| Compound | Space group | Method | Remark | Excess enthalpy over a mechanical mixture of F222 AgIn₂NiBi₂ and F222 AgIn₂NiSb₂ [meV per atom] |
|---|---|---|---|---|
| monoclinic Ag₂In₄Ni₂Bi₃Sb | C2 | MACE-MPA-0 (machine-learned potential) | doubtful: the cell and its end members may not have kept one structure | -3.091 |